{"compound": "clean InAs(001)-(2×4)β2", "system": "reaction AsH2C(CH3)3(g) → AsHC(CH3)3* + H* (dissociative adsorption) at the two atoms of one dimer (bare As and bare As), top-layer dimer, 2.96 nm² cell", "method": "r2SCAN+rVV10", "length of the new As-As bond in the product [Å]": 2.44, "length of the new H-As bond in the product [Å]": 1.51}